According to AM05, an isolated sheet of In1 Se1 has a conduction band minimum below the vacuum level of 4.33 eV. At the DFT-PBEsol level, Ge-IV shows an average DOS within approximately ±0.2 eV of the Fermi level of 0.204 states/eV per atom and a total energy with respect to the P63/mmc structure of 106.1 meV/atom. At the DFT-PBE level, rhombohedral Hf2 O8 Ti1 Zr1 (space group R3m) (at 8 GPa) shows a volume of 10.3 Å^3/atom. At the DFT (LDA) level, monoclinic S1 Se1 Sn1 (space group Cc) (+0.8% uniaxial strain along [010]) (remark: doubtful) shows a m_h* (harmonic average over directions) of 0.507 m_e.